rev-vdW-DF2 predicts that a parallel bilayer of CdI2-type ZnBr2 on ZrSe2 in AbC AbC stacking (sites lettered from the bottom, anions in capitals, strained to a common lattice) (remark: not checked against measurements; sensitive to the choice of valence shells) has an interlayer distance between facing atomic planes of 3.118 Å.